DFT results

DFT (r2SCAN) run on Se4V5 (space group C2/m, monoclinic), temp. 300 K finished: median group speed of heat-carrying modes in the direction of best heat conduction = 2.2 km s⁻¹, median lifetime of heat-carrying phonons along the direction of highest thermal conductivity = 11 ps